Computed values

Calculations on ordered V₆MoSi₀.₅Ge₀.₅ (space group Fm3̄) with DFT-r2SCAN yield a density of states within about 0.4 eV of the Fermi level of 0.886 states/eV per atom and an energy of mixing from V6MoSi and V6MoGe in the Pm-3 structure of -0.468 meV/atom. Calculations on W₂Ir₂PO₉ (space group Pm) (middle one of the dopant pairs) with vdW-DF3-opt2 (remark: doubtful: it includes the strain energy of another functional's geometry) yield an interaction energy of the pair (negative for attraction) of -0.685 eV. With DFT-r2SCAN, we obtain for the point defect P_O in trigonal silver fulminate (AgNCO) (space group R3̄) (1 of 6 replaced) (remark: doubtful) a net spin moment of the cell of 0.500 μB and a largest spin moment on one atom of 0.076 μB. With SevenNet-l3i5 (machine-learned potential), we obtain for GaTi₄N₂ (space group Cmcm) a bulk modulus of 165 GPa.